First-principles data

The (011) face of BaPd2Se4 (P2_1/m) was studied in r2SCAN meta-GGA (remark: may be polar), where its specific surface energy equals 0.59 J m⁻².
Within r2SCAN+rVV10, the (10-10) face of Hf2S (dihafnium sulfide) (P6_3/mmc) is found to have a specific surface energy of 2.08 J m⁻².